Calculated properties

mBEEF gives Na<sub>2</sub>BaSiS<sub>4</sub> (No. 121) a reciprocal of the direction-averaged inverse hole effective mass of 1.421 m_e.